Calculations on SnZnLi₂S₃Se [P1] with r2SCAN yield a calculated electronic band gap of 2.48 eV.
With HSE06, we obtain for TaGeSb [P4/nmm] a heat of formation of -0.29 eV atom⁻¹.
With PBEsol, we obtain for Al₄InSb₅ [I-4m2] (remark: without LO-TO splitting) a highest-frequency Γ mode without LO–TO splitting of 328 1/cm.
With r2SCAN, we obtain for PtNi [Pm-3m] (at the lattice parameters of NiAl) an average nearest-neighbor distance of 2.479 angstrom and a mean bond length between the Pt site and its 8 nearest neighbours of 2.479 angstrom.
Calculations on ZnScRbBrCl₅ [P1] with HSE06 yield a highest Γ-point phonon frequency of the simulation cell of 317.2 1/cm and a mixing enthalpy with respect to P312 RbScZnBr₆ and P312 RbScZnCl₆ of 0.060 meV atom⁻¹.
With PBEsol, we obtain for HgCu₂SiS₂Se₂ [Fmm2] a volume of 20.4 Å^3/atom.
Calculations on InP (indium phosphide) with r2SCAN0 yield a calculated electronic band gap of 2.27 eV. Experiment gives InP (F-43m) a band gap of 1.34 eV (zinc blende, 300 K).
With PET-OMAD-S+D3(BJ) (machine-learned potential), we obtain for TiAg₄S₄ [I-42m] (remark: without LO-TO splitting) a highest-frequency Γ mode without LO–TO splitting of 406 1/cm.
Calculations on AgW₅ [Cmmm] ((001)-plane biaxial strain: -1%) with r2SCAN yield a volume of 16.0 Å^3/atom.
With PBEsol, we obtain for MgCdZn2S4 [R3m] a static dielectric constant of 8.8.
With HSE06, we obtain for CaMnRhP2 [I-4m2] a calculated electronic band gap of 0.00 eV.
With LDA, we obtain for Au₄Se₄Br₃Cl [P1] an average electron effective mass of 0.29 m_e.